C48H20Cl4 in P-1, at 2 GPa
functional: PET-MAD-S 1.6+D3(BJ) (machine-learned potential)
remark: without LO-TO splitting
highest optical phonon frequency at Γ: 3287 cm⁻¹

W3MoSe4Te4 in Pm
functional: LDA+SOC
density of states within about 0.4 eV of the Fermi energy: 0.305 states/eV per atom

Ge3Se4 in C2/m, -0.8% biaxial strain in the (010) plane
functional: r2SCAN meta-GGA
cell length a: 14.37 angstrom
b-axis lattice constant: 3.777 angstrom
c lattice constant: 6.543 angstrom
ρ: 5.568 g/cm³
average nearest-neighbor distance ⟨dNN⟩: 2.630 angstrom
minimum first-shell coordination distance d_min of Se: 2.586 angstrom

cubic BaTiO3 in Pm-3m, at 16 GPa
functional: B3LYP
computed band-gap energy: 3.73 eV
measured: BaTiO3 (Pm-3m) at ambient pressure: band gap 3.41 eV (thermal gap from high-temperature equilibrium conductivity (above 600 C), conductivity minimum vs PO2)

ZrFe2Pd9 in P4/mmm
functional: TASK
magnetic moment per atom: 0.75 μB per atom

La8Al2Sb2SeS3 in C2/m
functional: PET-OMat-S (machine-learned potential)
formation energy from the elements: -1.36 eV per atom

Li2CuAsS4 in Pc
functional: PET-MAD-S 1.6 (machine-learned potential)
lowest Γ-point phonon frequency excluding acoustic modes (imaginary reported as negative): 65.86 cm⁻¹

AgCdPS4 in I-4
functional: evGW0@r²SCAN
computed direct band gap: 3.896 eV

WSn2PtS8 in P2/m
functional: r²SCAN+rVV10
density of states within about 0.4 eV of the Fermi energy: 0.222 states/eV per atom

Nb3TaVN5 in Cm, -1% biaxial strain in the (001) plane
functional: r2SCAN meta-GGA
remark: doubtful: the average over energy may be far from the value at the Fermi level itself, and can even change the other way
density of states within about 0.2 eV of the Fermi energy: 0.104 states/eV per atom

Ti5MoRu4 in P4/mmm
functional: r2SCAN meta-GGA
cell volume per atom: 14.7 A^3/atom

K2SCl4I2 in I4/mmm
functional: r2SCAN meta-GGA
cell volume per atom: 30.7 A^3/atom

Mg2GdAg in I4/mmm, at 4.5 GPa
functional: PBEsol+U
magnetic moment per atom: 0.00 μB per atom

IrRu7 in Fm-3m
functional: optB88-vdW
cell volume per atom: 13.9 A^3/atom

ReMo3SSe7 in Pm
functional: rev-vdW-DF2
formation energy from the elements: -0.58 eV per atom

L12 PdCu3 in Pm-3m
functional: N12-SX
density of states within about 0.2 eV of the Fermi energy: 0.300 states/eV per atom
average Fermi velocity: 8.368 10⁵ m/s